Simulation summary

* Si, complex of a C interstitial and an O interstitial, charge +1, spin 1/2, about Cs symmetry, nucleus: Si with 4 Si at 2.33 to 2.36 Å, 5.15 Å from the atom with the most spin, mean of 2 alike: r2SCAN on HSE06 geometries (remark: sensitive to the k-mesh) site spin magnetisation (Voronoi-cell integration) 0.017 electrons